r2SCAN run on CsHf2As3O12 (space group R-3c, no. 167) finished: modulus of rigidity (G) = 44.6 GPa, Young's modulus (Y) = 115 GPa, Poisson's coefficient ν = 0.30, crystal density = 5.15 g/cm³, hydrostatic bulk modulus = 88.4 GPa, elastic anisotropy (universal index) = 1.4
r2SCAN run on SrS3 (strontium trisulfide) (space group P-421m, no. 113) finished: modulus of rigidity (G) = 25.6 GPa, Young's modulus (Y) = 64.0 GPa, Poisson's coefficient ν = 0.25, crystal density = 3.38 g/cm³, hydrostatic bulk modulus = 42.3 GPa, elastic anisotropy (universal index) = 0.72